DFT results

Q: What does rev-vdW-DF2//r2SCAN+rVV10 give for the etch step (*O)2SiCl2 + HCl(g) + H2O(g) → (*O)SiCl3 + *OH + H2O(g) (HCl breaking the Si-O back bond, with H2O as the proton's relay) on hydroxylated α-quartz SiO2(0001) (9.7 geminal silanols/nm²) (1.44 nm² surface cell) (remark: not checked against measurements)?
A: The reaction energy from separated reactants to separated products is 0.21 eV, the reaction energy before product desorption (relative to isolated reactants) is -0.02 eV and the desorption energy of the gas-phase product is 0.22 eV.

Task: estimate the r2SCAN molecular dynamics result for one impact of a neutral 50 eV Ar atom on (100)-oriented silicon with 13.5 × 10¹⁴ fluorine atoms/cm² added to its bare p(2×2) asymmetric-dimer surface (incident along the normal, on a line that passes 1.99 Å from F 0.9 Å above the top and 1.23 Å from F 0.2 Å below the top, slab at 0 K, depths below the host's highest atom, negative above it) (remark: one trajectory, not a mean).
Answer: E_kin,proj(t = 0.8 fs) 50.02 eV, E_kin,proj(t = 5 fs) 49.98 eV, E_kin,proj(t = 9.2 fs) 49.60 eV, E_kin,proj(t = 13.4 fs) 47.98 eV, E_kin,proj(t = 17.8 fs) 43.03 eV and E_kin,proj(t = 21.5 fs) 37.03 eV

Q: What does r²SCAN give for a Ga atom (with a share of the trapped electrons; neighbours O at 1.87, 1.95 and 1.97 Å; nearest metal In at 2.65 Å; 1.81 Å from the defect) at an O vacancy holding one H (charge -1; as H on metal; the missing O was bonded to 2 In and 1 Ga; nearest metals In at 1.6 Å, Ga at 1.8 Å, In at 2.2 Å, In at 3.5 Å and In at 3.5 Å) in a-In-Ga-O (cation ratio In:Ga = 2:1) (remark: not checked against measurements; a learned potential made the glass; it may ionize in a larger cell; metals trap two of the electrons, and in HSE06 such forms are almost never as stable as charge +1; without the cell's charged background, about 0.2 eV higher per unit of positive charge; with the core hole its sign may differ)?
A: The initial-state chemical shift of the Ga 1s binding energy from its mean in the defect-free film is 0.13 eV and the initial-state chemical shift of the Ga 1s XPS binding energy from the same atom's defect-free value is 0.11 eV.

Q: What does HISS give for S on N's site next to a vacancy of Al in wurtzite AlN (space group P63mc) (net spin 1 μB at charge -1 and 0 μB at charge -2) (remark: such barriers missed their lab check, and real ones can be far lower)?
A: The classical electron-capture energy barrier from the crossing of the configuration-coordinate curves, initial charge -1 is 2.11 eV, the Marcus activation energy for electron capture by the defect in charge state -1 is 2.10 eV and the Marcus barrier for hole capture in charge state -2 is 1.26 eV.

Q: What does HSE give for a Si atom (bonded to 1 H at 1.57 Å, 2 Si at 2.33 Å and 1 Ge at 2.37 Å; bonded to the added H; 7.5 Å into the Si0.5Ge0.5 from the interface) at interstitial H (charge +1; 8.3 Å into the Si0.5Ge0.5 from the interface) in a stack of pseudomorphic Si0.5Ge0.5 on Si(001) (remark: one small model of the interface)?
A: The ground-state intrinsic atomic orbital (IAO) charge on the silicon atom is 0.21 e.

Q: What does r2SCAN-D4/SMD//B3LYP-D4 give for Ta–O bond cleavage in TaO(OH)2-OTaO(OH)2 (a cluster model of Ta2O5) by HF2⁻ in aqueous solution (1 M etchant, no further explicit water, pathway beginning with the metal binding the incoming group) (remark: this method missed its lab check; includes the metal's uptake of water; the metal may hold too few waters; with so few waters the separated reactants lie too high, so the etchant seems too reactive; forms with a further bridge, which can be much lower, were left out)?
A: The ΔG of the reactant complex vs. separated reactants (25 °C) is -8.8 kJ mol⁻¹, the G_rel of the Ta–F bond-forming, H-transfer transition state TS1 (25 °C, zero at separated reactants) is 0.8 kJ mol⁻¹, the Gibbs free energy at 25 °C of intermediate Int1 (after the metal binds a new ligand other than water, before bond cleavage) referenced to the infinitely separated reactants is -58.8 kJ mol⁻¹, the Gibbs energy of the 2nd intermediate with respect to the infinitely separated reactants at 25 °C (bond retained, new group other than water coordinated to the metal) is -114.3 kJ mol⁻¹ and the Gibbs energy ΔG of the post-reactive complex relative to the reactants at infinite separation (25 °C) is -69.7 kJ mol⁻¹.

Task: estimate the PBEsol + harmonic transition-state theory on rescaled r2SCAN geometries and vibrations result for Cl migration by the interstitial mechanism in WN (space group Pm-3m) (at rest Cl takes a site of N and pushes that atom out) (remark: not checked against measurements; the lowest interstitial has a host atom off its site, which may take a high barrier to reach; in the undisturbed crystal it would dissolve less, bind to vacancies much more strongly and perhaps move faster; one saddle of the network is mostly a move of host atoms, with an assumed prefactor; a lower path may have been missed).
Answer: common logarithm of the diffusion constant in m² s⁻¹ at 100 °C -73.3, common logarithm of the diffusion constant in m² s⁻¹ at 400 °C -44.2, common logarithm of the diffusion constant in m² s⁻¹ at 800 °C -30.7, Arrhenius activation energy Ea of diffusion at 400 °C 4.84 eV and log₁₀[D₀/(m² s⁻¹)] at 400 °C -8.0

Task: estimate the HSE06 on r2SCAN geometries result for an O atom (of a hydroxyl; neighbours Zn at 2.02 Å (which has 5 O), In at 2.19 Å (6 O), In at 2.56 Å (5 O); H at 0.981 Å; 0.98 Å from the defect) at two interstitial H from a split H2 (charge 0; as one H on metal and a hydroxyl; the metals nearest to either H are In at 1.7 Å, Zn at 2.5 Å, Ga at 2.6 Å, In at 2.6 Å and Ga at 3.0 Å) in amorphous indium gallium zinc oxide with an atomic ratio of In:Ga:Zn = 2:1:1 (remark: such values missed their lab check; a learned potential made the glass; the structure isn't a minimum in HSE06; the sign means little, as η is near 1).
Answer: ¹⁷O quadrupolar coupling constant C_Q 5.69 MHz and electric-field-gradient (EFG) asymmetry η 0.89

Q: What does RPBE//r2SCAN+rVV10 give for the etch step CH3F(g) → CH3 (on 3 W) + F (on 1 W) (CH3F breaking its C-F bond) on pristine W(110) surface (1.13 nm² surface cell) (remark: not checked against measurements; its electronic state is in doubt)?
A: The Ea from the adsorbed state is 0.74 eV, the energy of the transition state relative to the isolated reactants is 0.87 eV, the reverse activation barrier, Ea,rev is 2.73 eV and the overall activation barrier (maximum energy increase from any state to a subsequent one) is 0.87 eV.

Q: What does transition-state theory on rev-vdW-DF2 with r2SCAN+rVV10's prefactor give for an isolated Zr atom adsorbed on the basal plane of single-layer 1T-HfS2 (remark: the same calculation in r2SCAN+rVV10 missed its lab check on barriers)?
A: The site-to-site jump frequency per path along the easiest direction at 25 °C is 0.00014 s⁻¹, the site-to-site jump frequency per path along the easiest direction at 100 °C is 0.29 s⁻¹, the site-to-site jump frequency per path along the easiest direction at 250 °C is 1700 s⁻¹ and the site-to-site jump frequency per path along the easiest direction at 400 °C is 210000 s⁻¹.

Q: What does r²SCAN give for an O atom (neighbours Ga at 1.89 Å (which has 5 O), Zn at 2.07 Å (3 O), Zn at 2.07 Å (4 O), Zn at 2.12 Å (5 O), Zn at 2.32 Å (4 O); 3.16 Å from the defect) at an O vacancy (charge 0; the missing O was bonded to 1 Ga and 3 Zn; nearest metals Zn at 1.2 Å, Ga at 1.9 Å, Zn at 2.3 Å, Zn at 2.6 Å and Zn at 3.6 Å) in amorphous indium gallium zinc oxide with an atomic ratio of In:Ga:Zn = 2:1:2 (remark: not checked against measurements; a learned potential made the glass; with the core hole its sign may differ)?
A: The initial-state chemical shift of the O 1s binding energy from its mean in the defect-free film is 0.06 eV and the initial-state chemical shift of the O 1s XPS binding energy from the same atom's defect-free value is 0.41 eV.

Q: What does PBEsol on HSE06 geometries give for Ca on Y's site next to N on O's site in cubic Y2O3 (space group Ia-3) (charge +1, spin 1/2, on the Y site with 6 O at a mean 2.28 Å, about C1 symmetry, nucleus: O with 4 Y at 2.22 to 2.35 Å, 3.01 Å from the atom with the most spin)?
A: The a_iso(¹⁷O) is -1.68 MHz, the ¹⁷O anisotropic hfi parameter (A∥ − a)/2 is -1.49 MHz and the integrated spin magnetization in the atom's Voronoi volume is 0.009 electrons.

Q: What does PBE0-D3(BJ)/SMD//B3LYP-D4 with no outer waters give for the reaction of [Hf(OH)6]²⁻ with C2H6O2 in water to give [Hf(C2H5O2)(OH)5]²⁻ and H2O (ligand, in any protonation state: ethylene glycol) (remark: not checked against measurements, and ωB97M-V/SMD's mean absolute error on binding constants is 9.3 log units)?
A: The base-10 logarithm of the equilibrium constant at 25 °C is 1.4.

Task: estimate the r2SCAN+rVV10 result for single-layer SnS-type PbSnTe2 with upper Sn/Te and lower Pb/Te atoms (uniform P reversal with clamped lattice, s the all-atom path length) (remark: not checked against measurements).
Answer: energy change from the start of the path to s = 0.36 Å 1.7 meV per 4-atom cell, energy change from the start of the path to s = 0.41 Å 0.6 meV per 4-atom cell and energy change from the start of the path to s = 0.46 Å 0.0 meV per 4-atom cell

Task: estimate the HSE06//r2SCAN+rVV10 result for the reaction OH(surface) + 1/2 Cl2(g) → Cl(surface) + 1/2 O2(g) + 1/2 H2(g) on m-ZrO2(001) with 7.5 bridging OH nm⁻², after Cl substitution of 3.7 OH nm⁻² (1.07 nm² surface cell) (remark: not checked against measurements).
Answer: cumulative average reaction energy up to this coverage, starting from zero 1.60 eV

Q: What does r²SCAN give for substitutional boron on an zirconium site in a-Ru50Zr50 (averaged over sites) (remark: not checked against measurements; a learned potential made the glass; some hops differ from the host atom's; only 1 site gave a value; sites were chosen for an easy hop of the host's atom)?
A: The E_bind to an adjacent Zr vacancy (> 0 for attraction) is -0.45 eV.